In₂GaNAs₂(100) (Imm2), 7.7 Å film; PET-OMAD-S (machine-learned potential); surface energy 0.37 J/m²
C15 HfFe2 (Fd-3m), neutral Fe-on-Hf antisite, 24-atom cell, Hf-rich; PET-OMat-S (machine-learned potential); formation energy 1.60 eV
ordered Cd₀.₅Hg₀.₅Br₂ (C2/m), freestanding sheet, 1 layer; HSE06@PBE; electron affinity 4.47 eV
BiSbSTe2 (R3m); PET-OMat-S+D3(BJ) (machine-learned potential); shear modulus (Hill average) 16.79 GPa; Young's modulus (Hill average) 43.87 GPa; elastic constant C11 67.22 GPa; elastic constant C12 26.79 GPa; elastic constant C13 27.82 GPa; elastic constant C33 46.34 GPa